DFT results

According to DFT (r2SCAN), Ga5P3Se3 (No. 25) has a rms displacement at 298 K (Ga, a) of 0.091 Å, a rms displacement at 298 K (Ga, b) of 0.090 Å, a rms displacement at 298 K (Ga, c) of 0.092 Å, a rms displacement at 298 K (P, a) of 0.081 Å, a rms displacement at 298 K (P, b) of 0.084 Å and a rms displacement at 298 K (P, c) of 0.083 Å.